DFT-r2SCAN gives orthorhombic Mg8Ir2Sn (space group Immm) a shortest Mg–Ir distance of 2.69 Å, a shortest Mg–Mg bond length of 2.69 Å and a shortest Mg–Sn distance of 2.97 Å. DFT-r2SCAN gives triclinic CdGe2O5 (space group P-1) a density-of-states mass of conduction electrons of 0.27 mₑ, a 300 K effective density of conduction-band states N_C of 3.5e+18 cm^-3, an energy distance from the lowest conduction band to the next of 3.36 eV, a hole effective mass m_p* of 5.2 mₑ, a hole DOS effective mass of 7.1 mₑ and an effective DOS N_v (T = 300 K) of 4.8e+20 cm^-3. DFT-r2SCAN gives cubic La7Bi (space group Fm-3m) a DOS at the Fermi level of 0.98 per eV per atom. DFT-r2SCAN predicts that orthorhombic K2Ag2GeS4 (space group Fddd) has a density-of-states mass of conduction electrons of 0.31 mₑ, a 300 K effective density of conduction-band states N_C of 4.3e+18 cm^-3, an energy distance from the lowest conduction band to the next of 0.78 eV, a hole effective mass m_p* of 1.1 mₑ, a hole DOS effective mass of 1.9 mₑ and an effective DOS N_v (T = 300 K) of 6.7e+19 cm^-3. r2SCAN+rVV10 gives orthorhombic BaZnGeSe4 (space group Ama2) a shortest Ge–Se distance of 2.35 Å, a shortest Zn–Se distance of 2.45 Å and a shortest Ba–Se distance of 3.35 Å. DFT-HSE06 predicts that monoclinic RbHCl (space group P2_1/c) has a calculated band gap of 6.63 eV. DFT-r2SCAN gives hexagonal Hf3CrAl3Ge2 (space group P-62m) a fractional change in magnetic moment per fractional change in volume of 2.00 and a bulk modulus under hydrostatic loading of 130 GPa. r2SCAN+U gives rhombohedral Zn2CoWO6 (space group R3) an E_hull of 57 meV/atom and a mass density of 7.26 g/cm^3. DFT-r2SCAN predicts that rhombohedral Sr7CaIr2O12 (space group R32) has a bulk elastic modulus of 110 GPa. DFT-r2SCAN predicts that CaPt5Ge2 (space group Immm) has a mean net atomic charge of Ca from Bader analysis of 1.47 e, a mean net atomic charge of Pt from Bader analysis of -0.54 e and a mean net atomic charge of Ge from Bader analysis of 0.60 e. DFT-r2SCAN predicts that orthorhombic Ba10Ta10O21N9 (space group Pmmm) has a calculated band gap with SOC of 0.00 eV. DFT-r2SCAN gives Mg3RhAu2 (space group P4/mmm) a ratio of absorption cross-section to particle volume for a small sphere suspended in water at wavelengths of 400 to 700 nm of 18 μm²/μm³ and a ratio of absorption cross-section to particle volume for a small sphere suspended in water at wavelengths of 700 to 1350 nm of 2.6 μm²/μm³. r2SCAN+rVV10 gives rhombohedral KCd4SbP2 (space group R-3m) an effective mass of conduction electrons within the a–b plane of 0.090 mₑ and a c-axis electron effective mass of 0.29 mₑ. DFT-r2SCAN predicts that La6YAl2 (space group C2/m) has an elastic stiffness C44 of 22.3 GPa, an elastic stiffness C55 of 13.5 GPa, an elastic stiffness C66 of 28.5 GPa, an elastic stiffness C15 of -6.0 GPa, an elastic stiffness C25 of 3.8 GPa and an elastic stiffness C35 of 7.2 GPa. r2SCAN+rVV10 predicts that triclinic KAg2CuCl6 (space group P1) has a shortest Cu–Cl distance of 2.23 Å, a shortest Ag–Cl distance of 2.45 Å and a shortest K–Cl distance of 3.03 Å. DFT-r2SCAN predicts that cubic SrCaAgSn (space group F-43m) has a colour parameter L* of 75, a CIELAB a* of 8, a yellowness (b*) of -6 and a C*_ab of 10.